Simulation summary

Compound & Symmetry & Case & Functional & Result \\
\hline
MoSSe & Imm2 & sheet, 1 layer & PBE+D3(BJ) & electron effective mass 0.57 mₑ \\
rhombohedral Hf₂CO & R3̄m & S incorporated on the C sublattice, x_S = 25% & r2SCAN & DOS within ~0.4 eV of E_F 0.297 states/eV per atom \\
trigonal Sn₈Ge₄PbSi₃ & P3m1 & - & r2SCAN+rVV10 & DOS within ~0.4 eV of E_F 0.185 states/eV per atom \\
rhombohedral Zr₂CO & R3̄m & - & PBE & V/N 12.7 Å³ per atom \\
hexagonal Ni₄InSb & P6̄m2 & - & PET-OMat-S (machine-learned potential) & G_H 30.91 GPa; Hill Young's modulus E_H 86.55 GPa; elastic modulus C11 211.1 GPa; elastic modulus C12 169.1 GPa; elastic modulus C13 69.72 GPa; elastic modulus C33 261.9 GPa \\
rhombohedral ordered Sn₀.₂₅Si₀.₂₅Ge₀.₅(112̄0) surface & R3m & 4.1-Å-thick slab passivated with hydrogen & PBEsol & ionization potential 4.94 eV \\
Al₂O₃ & - & thin film exposing the (0001) face, thickness ≈ 13 Å & PBEsol & E_vac − E_CBM 1.69 eV \\
trigonal ZnSiP₂(112̄0) surface & P3m1 & film thickness 3.8 Å & PBE & specific surface energy 0.39 J/m² \\